Computed values

CH2NH adsorbed on Mo/N-terminated β-Mo2N(001) | RPBE//rev-vdW-DF2 (remark: the same calculation in rev-vdW-DF2 missed its lab check) | adsorption energy (negative values indicate binding) -1.49 eV | reaction energy to form it from the gases CH4, NH3 and H2 0.97 eV
amorphous Ga2O3, Ga atom (with a share of the trapped electrons; neighbours O at 1.90, 1.90, 1.92 and 2.25 Å; nearest metal Ga at 2.48 Å; 1.78 Å from the defect) at an O vacancy (charge 0; the missing O was bonded to 4 Ga; nearest metals Ga at 1.5 Å, Ga at 1.8 Å, Ga at 2.3 Å, Ga at 2.3 Å and Ga at 3.4 Å) | LAK on r²SCAN geometries (remark: such values missed their lab check; a learned potential made the glass) | C_Q(⁷¹Ga) -21.5 MHz | EFG tensor asymmetry 0.24
zinc-blende AlP, B_Al defect, 1 × 10²⁰ neutral defects per cubic centimeter | r²SCAN + T-matrix and Boltzmann transport (remark: this method missed its lab check) | average phonon-defect relaxation rate 1/τ at 1 THz, mass mismatch only 0.012 ns⁻¹ | average phonon-defect relaxation rate 1/τ at 1.5 THz, mass mismatch only 0.062 ns⁻¹ | average phonon-defect relaxation rate 1/τ at 2 THz, mass mismatch only 0.21 ns⁻¹ | average phonon-defect relaxation rate 1/τ at 3 THz, mass mismatch only 1.5 ns⁻¹ | average phonon-defect relaxation rate 1/τ at 4 THz, mass mismatch only 7.5 ns⁻¹ | average phonon-defect relaxation rate 1/τ at 6 THz, mass mismatch only 33 ns⁻¹
the gas-phase reaction [Al(SMe)3]2 → 2 Al(SMe)3 | a collision-limit estimate on ωB97M-V//PBE0-D3(BJ) (remark: not checked against measurements) | log10 of the upper limit to the high-pressure-limit rate constant (s⁻¹) at 200 °C 1.3 | log10 of the upper limit to the high-pressure-limit rate constant (s⁻¹) at 300 °C 4.4 | log10 of the upper limit to the high-pressure-limit rate constant (s⁻¹) at 400 °C 6.6
gaseous Zr(OiPr)3, name: triisopropoxozirconium | ωB97M-V//ωB97X-D3(BJ) | contribution of zirconium 4d atomic orbitals to the molecular orbital holding the excess electron in the relaxed anion 49 % | contribution of zirconium 5s atomic orbitals to the molecular orbital holding the excess electron in the relaxed anion 43 % | weight of the relaxed anion's excess-electron orbital outside the span of the occupied free-atom shells 5 % | r_rms (added-electron orbital, anion at its optimized geometry) 2.4 Å
freestanding anatase (I41/amd) TiO2 (112) slab with 6 cation layers, 29 Å² surface cell, 1 × (one O swapped for 2 F) on each of the top and bottom faces | one-shot HSE06 on r²SCAN+rVV10 orbitals and geometries (remark: not checked against measurements) | surface formation energy (mean of both faces, relative to the crystal and free HF and H2O at 0 K) 0.06 J/m^2 | total-energy change per oxygen atom of the bare film replaced by 2 F, with uptake of HF and release of H2O (exothermic if negative) -1.451 eV | change in ionization potential relative to the bare film (from the bulk VBM, averaged over both surfaces) 0.61 eV
gas-phase dissociative electron attachment e⁻ + Si(OH)2(OEt) → Si(OH)(OEt) + OH⁻ | ωB97M-V//ωB97X-D3(BJ) (remark: not checked against measurements) | reaction threshold energy from thermochemistry at 0 K 1.51 eV
V_O in amorphous In-Ga-Zn-O (In:Ga:Zn = 5:1:3 at. ratio), structure 6, 168 atoms per cell, E_F = E_C, μ = ½E(O2) | HSE06 (relaxed in HSE06) (remark: a learned potential made the glass; not checked against measurements) | combined formation (lowest) and long-range migration energy, E_f + E_b, in the +2 charge state 2.67 eV
decomposition of surface-bound RuH2(PF3)3 to RuH2(PF3)2* and PF3* on Ru/Si-terminated CsCl-type RuSi (110) | optB88-vdW//rev-vdW-DF2 (remark: this method puts whole depositions too far uphill) | reaction energy with each species adsorbed separately -0.37 eV
orthorhombic intermetallic Ti2Pd3 (space group Cmcm), r2SCAN-relaxed structure, c < b < a | HSE06 + Boltzmann transport with a constant mean free path (remark: the same calculation in r2SCAN missed its lab check; the mean Hall coefficient's sign depends on the scattering that is assumed) | ordinary R_H at 295 K (H ∥ a, low-field limit, negative if electron-like) 0.531 ×10⁻¹⁰ m³/C | weak-field ordinary Hall coefficient at 295 K with the magnetic field along the b axis 5.53 ×10⁻¹⁰ m³/C | 295 K low-field ordinary Hall coefficient (B along c, electrons negative, holes positive) 1.88 ×10⁻¹⁰ m³/C | directional mean of the ordinary Hall coefficient for ω_cτ ≪ 1 at 295 K (R_H < 0 for electrons) 2.65 ×10⁻¹⁰ m³/C
gaseous Sn(vinyl)4, name: tetravinyltin | ωB97M-V//ωB97X-D3(BJ) | energy change on structural relaxation of the cation after vertical ionization -0.79 eV
wet-etch step in which aqueous H2O2 breaks the Ge-O bond of the GeO2 cluster model Ge(OH)F2-OGe(OH)3 while keeping its own O-O bond, plus 3 explicit H2O, etchant conc. 1 M, proceeding associatively | r²SCAN-D4/SMD//B3LYP-D4 (remark: this method missed its lab check) | Gibbs free energy of the reactant complex relative to the separated reactants at 25 °C 3.2 kJ/mol | Gibbs energy of activation Δ‡G for TS1 measured from the isolated reactants (formation of the Ge-O bond, 25 °C) 16.7 kJ/mol | Gibbs free energy at 25 °C of adduct intermediate Int1 referenced to the infinitely separated reactants -11.5 kJ/mol | Gibbs free energy of TS2 (Ge–O bond formation) relative to the separated reactants at 25 °C 13.2 kJ/mol | G(INT2, adduct) − G(separated reactants) at 25 °C -3.9 kJ/mol | ΔG‡ for H transfer via TS3 measured from the separated reactants at 25 °C 0.6 kJ/mol